Si-O bond breaking by HF(aq) together with H3O⁺(aq) in a cluster model of HSQ (SiH(OH)2-OSiH3), 3 additional explicit water molecules, 1 M preassociated etchant, associative pathway; ωB97M-V/SMD//B3LYP-D4 (remark: this method missed its lab check); E_elec(RC) rel. to isolated reactants: -38.5 kJ/mol; relative electronic energy of TS1 (Si–F formation and H transfer, separated reactants set to zero): -9.9 kJ/mol; Eel(INT1, adduct) − Eel(separated reactants): -33.5 kJ/mol; electronic energy of the hydrogen-transfer transition state (TS2) referenced to the infinitely separated reactants: -28.1 kJ/mol; ΔEel(separated reactants → adduct IM2): -39.1 kJ/mol; E_elec(TS3, Si–O cleavage) − ΣE_elec(isolated reactants): -36.5 kJ/mol